{"formula": "H at the Σ3 (111)[1-10] symmetric tilt grain boundary of bcc Ta", "case": "one segregated atom for every 0.76 nm² of boundary", "xc": "DFT-r2SCAN", "remark": "this method missed its lab check", "segregation energy at the most stable site, relative to an interstitial site in bulk Ta (negative = favorable segregation) [eV]": -0.06}